| formula | space group | system | theory | remark | result |
|---|---|---|---|---|---|
| rhombohedral ZnInGaO₄ | R3m | Pt_Zn | DFT-HSE06 | - | zero phonon line (electron capture at charge +2) 1.81 eV; relaxation energy (electron capture at charge +2) 1.05 eV; mean phonon energy (electron capture at charge +2) 65 meV; lower bound on the Huang Rhys factor (electron capture at charge +2) 16.1; classical barrier to nonradiative capture (electron capture at charge +2) 0.14 eV; emission peak if radiative (electron capture at charge +2) 0.76 eV |
| SiHBr₃ on the Si-terminated (110) surface of Mo₃Si | - | - | detailed balance with unit sticking on optB88-vdW//rev-vdW-DF2 | the same calculation in rev-vdW-DF2 missed its lab check on binding energies; some starts fell apart, so it may be short-lived | log10 of the desorption rate constant in s⁻¹ (200 °C) 10.4; log10 of the desorption rate constant in s⁻¹ (300 °C) 11.4; log10 of the desorption rate constant in s⁻¹ (400 °C) 12.1 |
| a single Ru adatom on Si(111), with one Cl on each top Si atom | - | - | HSE06//r²SCAN+rVV10 | the same calculation in r2SCAN+rVV10 missed its lab check on barriers; the adatom is metastable, as it's lower once it enters or rearranges the surface; it may sink or react before it hops; it lies within the top layers, so is no ordinary adatom; may depend on the cell and k-mesh; assumes that the spin changes freely along the path | hopping diffusion barrier in the easiest direction 0.627 eV |
| HfO₂ in space group Pca2₁ (No. 29) | - | (111) film, -1% biaxial strain, homogeneous switching with exchange of the polar and spacer layers | DFT (LDA) | the same calculation in r2SCAN+rVV10 missed its lab check; another path to the same state is lower; real films switch at far lower fields | intrinsic coercive field from the path's steepest slope (forward) 16.9 MV/cm; intrinsic coercive field from the path's steepest slope (backward) 17.3 MV/cm |
| amorphous multicomponent oxide with In, Ga and Zn cations in a mole ratio of 2:1:2 | - | O atom (neighbours Ga at 1.83 Å (which has 4 O), Ga at 1.86 Å (3 O), Zn at 1.93 Å (4 O); 2.71 Å from the defect) at an O vacancy (charge 0; the missing O was bonded to 3 In and 1 Ga; nearest metals Ga at 1.8 Å, In at 2.0 Å, In at 2.4 Å, In at 2.5 Å and Ga at 3.5 Å) | HSE06 ΔSCF on r²SCAN geometries | not checked against measurements; a learned potential made the glass | core-level O 1s binding-energy shift (relative to its element's mean in the defect-free film) 0.50 eV |
| the aqueous equilibrium [Hf(OH)4(H2O)2] + C5H8O2 ⇌ [Hf(C5H7O2)(OH)3(H2O)] + 2 H2O | - | ligand, in any protonation state: acetylacetonate | ωB97M-V/SMD//B3LYP-D4 with 12 explicit outer waters | not checked against measurements, and ωB97M-V/SMD's mean absolute error on binding constants is 1.8 log units | log10 of the equilibrium constant at 25 °C 7.2; standard Gibbs energy of reaction at 25 °C -41.0 kJ/mol |
| amorphous In-Ga-Zn oxide (In:Ga:Zn = 3:1:1) | - | Zn atom (bonded to 4 O; 3.97 Å from the defect) at interstitial H (charge -1; as H on metal; nearest metals In at 1.9 Å, In at 2.0 Å, In at 2.7 Å, Zn at 2.9 Å and In at 3.2 Å) | DFT-r2SCAN | not checked against measurements; a learned potential made the glass; usually not the lowest form at this charge; includes a lasting rearrangement of the glass; without the cell's charged background, about 0.2 eV higher per unit of positive charge; with the core hole its sign may differ | initial-state Zn 1s binding-energy shift (relative to its element's mean in the defect-free film) -0.33 eV; initial-state Zn 1s binding-energy shift (relative to the same atom without the defect) -0.36 eV |
| wurtzite GaN with B on 4.17% of the cation sites | - | (0001) film at +3% biaxial strain, one quasi-random Ga46B2N48 cell, single domain | DFT-PBEsol | the same calculation in r2SCAN+rVV10 missed its lab check | piezoelectric constant d33,f of a clamped film (along its normal) 3.26 pm/V |
| TiC(001)/P4mm-BaTiO₃(001)/TiC(001) capacitor under short-circuit boundary conditions | - | 17 cation planes thick, ending in TiO2, rock-salt TiC strained to fit the film, abrupt single-domain model | r²SCAN+rVV10 | not checked against measurements; the electrode is strained by up to 8.2%; carriers spilled into the film in r2SCAN+rVV10, so barriers and fields reflect a pinned band edge, not the interface | out-of-plane polarization in the film's middle as a share of the bulk's 65 % |
| product complex of the gas-phase ligand exchange Ir(acac)(CO)2 + SiH2I2 → IrI(CO)2 + SiH2IOC(CH3)(CHC(CH3)(O)) | - | singlet; acac: acetylacetonate | r²SCAN-D4//ωB97X-D3(BJ) | not checked against measurements | enthalpy at 298 K relative to the separated reactants -74.3 kJ/mol |
| wurtzite-type GaN with ytterbium substituted on 16.7% of the cation sites | - | 0 GPa, Ga₄₀Yb₈N₄₈ quasirandom supercell, single configuration | DFT (LDA) | the same calculation in r2SCAN+rVV10 missed its lab check | optical permittivity perpendicular to c 6.00; optical permittivity along c 6.14 |
| hydrogen interstitial near the heterointerface of an amorphous HfO₂ film on amorphous InGaZnO₄ | - | 1.8 Å from interface 1 in a-HfO₂, bonded to 1 O for q = +1 and to 1 In + 1 Zn for q = -1 | TASK | one site in one model; shallow levels aren't counted | stable charge across the gap of amorphous InGaZnO4 1 e |
| S segregant at the Ta-terminated Cu(111)/WC-type TaN(0001) coincidence interface | - | solute at an Cu site, 1.1 Å from the interface plane, 0.66 nm² of interface per solute atom, matching 4:3 surface unit cells, rotated 30°, TaN at -0.6% and -0.6% strain | DFT-r2SCAN | not checked against measurements; an idealized interface, with no sites tried inside the TaN | segregation energy from a substitutional site in bulk Cu (negative if bound) -0.77 eV |
| Ruddlesden-Popper Ca2HfO4 | - | (001) film at +2% biaxial strain, space group Pbca, the ideal Ruddlesden-Popper cell's axes a ≤ b | DFT (LDA) | not checked against measurements | lattice constant a 4.062 Å; lattice constant b 4.062 Å; lattice constant c 11.435 Å; volume per formula unit 94.32 Å³; mean bond angle at the anions that join octahedra 148.9 degrees |
| the gas-phase reaction AlMe2(NHtBu) → AlMe2(NH2) + Me2C=CH2 | - | - | ωB97M(2)//PBE0-D3(BJ) | not checked against measurements | reaction enthalpy at 298 K 59.7 kJ/mol |
| bare Cu(111) slab | - | reaction [C5H4N]* + Hf(NMe2)4 → NMe2* + [C5H4N]Hf(NMe2)3* (Hf(NMe2)4 = tetrakis(dimethylamido)hafnium) at a full inhibitor layer of pyridine (bound by pyridine → C5H4N* + ½ H2; 4.7 per nm²), cell footprint 1.48 nm², gas pressure set to 10 Pa | transition-state theory on r²SCAN+rVV10 | not checked against measurements; a surface atom is drawn up, over an unknown barrier; from a constrained structure, not a true saddle; the final products' energy is unknown; with estimated vibrations | log10 of the net rate per site in s⁻¹, ignoring competing reactions (150 °C) -34.3; log10 of the net rate per site in s⁻¹, ignoring competing reactions (250 °C) -28.8; log10 of the net rate per site in s⁻¹, ignoring competing reactions (350 °C) -25.0 |
| reaction Co(tmeda)Cl2(g) + 8 SiH2Cl2(g) → CoSi2(s) + tmeda(g) + 6 SiHCl3(g) + 5 H2(g) | - | tmeda: tetramethylethylenediamine | rev-vdW-DF2 | this method missed its lab check, putting depositions too far uphill | electronic reaction energy -2.99 eV; reaction free energy with each gas at 1 bar (200 °C) -4.40 eV; reaction free energy with each gas at 1 bar (300 °C) -4.63 eV; reaction free energy with each gas at 1 bar (400 °C) -4.88 eV |
| clean TiN(100) | - | reaction MoO2Cl2 → MoO2Cl* + Cl* at a full inhibitor layer of diethyl sulfide (bound by Et2S → C2H5S* + C2H5*; 2.2 per nm²), cell footprint 1.78 nm², gas pressure set to 10 Pa | transition-state theory on rev-vdW-DF2//r²SCAN+rVV10 | not checked against measurements; its electronic state is in doubt; the product can fall back, so it assumes a further step that takes 1 s; with estimated vibrations | log10 of the net rate per site in s⁻¹, ignoring competing reactions (250 °C) 2.6; log10 of the net rate per site in s⁻¹, ignoring competing reactions (400 °C) 2.3; log10 of the net rate per site in s⁻¹, ignoring competing reactions (550 °C) 1.7 |
| clean Ru(0001) vs. AlN(0001) with 75% of the surface Al atoms terminated by NH₂ and 25% by NH₃ | - | initial uptake of bis(ethylcyclopentadienyl)ruthenium after the inhibitor 3-hexyne (100 Pa; a layer with a one-molecule gap in each cell wherever it stays), at 10 Pa precursor | transition-state theory on optB88-vdW//r²SCAN+rVV10 (no better than guessing on published processes) | r2SCAN+rVV10 missed its lab check on sticking probabilities; first steps on ideal surfaces, not a film's selectivity; this approach missed its lab check on selectivity; uptake on AlN may be too low; uptake on Ru(0001) is rough | log10 of the uptake rate on Ru(0001) over that on AlN (150 °C) 26.9; log10 of the uptake rate on Ru(0001) over that on AlN (250 °C) 21.5; log10 of the uptake rate on Ru(0001) over that on AlN (350 °C) 17.9 |
| CdTe | F-43m | antiphase boundary on (110), after sliding sideways from the ideal structure, under 3% compressive strain along the plane's normal, counting the work against that constant stress, repeated every 30 Å | TASK on r²SCAN geometries | not checked against measurements | calculated band gap without the fault 1.965 eV |
| balanced reaction RuO₄(g) + 4 CH₃CH(CH₃)OH(g) ⟶ Ru(s) + 4 H₂O(g) + 4 CH₃C(CH₃)O(g) | - | - | optB88-vdW//rev-vdW-DF2 | this method missed its lab check, putting depositions too far uphill | electronic reaction energy -3.33 eV; reaction free energy with each gas at 1 bar (200 °C) -6.13 eV; reaction free energy with each gas at 1 bar (300 °C) -6.66 eV; reaction free energy with each gas at 1 bar (400 °C) -7.20 eV |
| a-Ga-Zn-O (cation ratio Ga:Zn = 1:1) | - | Zn atom (neighbours O at 1.93, 1.94, 1.96 and 2.33 Å; nearest metal Zn at 2.89 Å; 2.58 Å from the defect) at interstitial H (charge +1; as a hydroxyl; nearest metals Ga at 2.4 Å, Ga at 2.6 Å, Zn at 2.6 Å, Zn at 2.6 Å and Zn at 2.6 Å) | HSE06 ΔSCF on r²SCAN geometries | not checked against measurements; a learned potential made the glass; includes a lasting rearrangement of the glass; without the cell's charged background, about 0.2 eV higher per unit of positive charge | core-level Zn 2p binding-energy shift (relative to its element's mean in the defect-free film) 0.83 eV |
| monoclinic HfZrO₄ | Pc | Oᵢ–Oᵢ complex, polar orthorhombic phase, Hf and Zr in alternate (001) planes, charge 0, on the O site with 2 Zr at 2.04 to 2.16 Å and 1 Hf at 2.13 Å, atom: Hf with 8 O at 2.04 to 2.66 Å, 2.7 Å from the defect | HSE06 ΔSCF on r²SCAN geometries | such values missed their lab check, which had only other elements; the frozen core may make Hf's shifts 10 to 20% too large | core-level Hf 4f binding-energy shift (relative to the perfect crystal) 0.04 eV |
| the gas-phase reaction Al(CH3CH(CH3)O)(CH3)2 + SiF(OH)(OSiH3)2 → Al(OSiF(OSiH3)2)(CH3CH(CH3)O)(CH3) + CH4 | - | second reactant: a molecular model of a silanol beside a fluoride; surface modeled: silica | ωB97M-V//ωB97X-D3(BJ) | not checked against measurements | activation enthalpy at 298 K (from separated reactants, singlet path) -40.6 kJ/mol |